Simulation summary

compound	symmetry	theory	density of states within about 0.2 eV of the Fermi level [states/eV per atom]
ScZrCu4Ga2	P-6m2	r2SCAN+SOC	0.401
HgSn2ZnTe4	C2/m	HSE06	0.333